Simulation summary

RPBE//rev-vdW-DF2 gives SiH₃I(ads) → SiH₂I(ads) + H(ads) on CoSi₂(110) with mixed Co/Si termination (remark: it probably has a faster way to split) a forward activation barrier from the adsorbed reactant of 0.11 eV and an apparent activation energy relative to the gas-phase reactant of -0.43 eV.
optB88-vdW//rev-vdW-DF2 predicts that CH₂CHCHCO(ads) → CH₂CCHCO(ads) + H(ads) on RuAl(110) with mixed Al/Ru termination (remark: the same calculation in rev-vdW-DF2 missed its lab check) has a forward activation barrier from the adsorbed reactant of 0.70 eV and an apparent activation energy relative to the gas-phase reactant of -1.95 eV.
rev-vdW-DF2 gives the reaction H2O* → OH* + H* on Mo(321) precovered with 9.0 CO per nm² (1.11 nm² cell) (remark: this method missed its lab check on clean surfaces' barriers; the layer rearranges into a higher form than its reference, and a lower one may exist; the layer has a lower arrangement that the search missed; the search may have missed a lower arrangement of the layer) a forward activation barrier from the adsorbed reactant of 1.04 eV.
r²SCAN+rVV10//rev-vdW-DF2 predicts that the reaction SiHCl3* → SiHCl2* + Cl* on Ni-terminated δ-Ni2Si(100) (axes b < a < c) precovered with 2.9 PF3 per nm² (1.05 nm² cell) (remark: the same calculation in rev-vdW-DF2 missed its lab check on clean surfaces' barriers; the layer rearranges into a higher form than its reference, and a lower one may exist; an adsorbed state may be short-lived; it may split as it lands) has a forward activation barrier from the adsorbed reactant of 0.59 eV.